Computed values

At the PBEsol (partly with r²SCAN force constants) + T-matrix and Boltzmann transport level, As replacing Al in AlSb (1 × 10²⁰ neutral defects per cubic centimeter) (remark: the same calculation in r2SCAN missed its lab check; from a small supercell, whose images affect the defect strongly) shows a mode-averaged phonon scattering rate at 0.5 THz due solely to defect-induced mass disorder of 0.014 ns⁻¹, a mode-averaged phonon scattering rate at 1 THz due solely to defect-induced mass disorder of 0.37 ns⁻¹, a mode-averaged phonon scattering rate at 1.5 THz due solely to defect-induced mass disorder of 7.4 ns⁻¹, a mode-averaged phonon scattering rate at 2 THz due solely to defect-induced mass disorder of 9.9 ns⁻¹ and a mode-averaged phonon scattering rate at 3 THz due solely to defect-induced mass disorder of 2.5 ns⁻¹.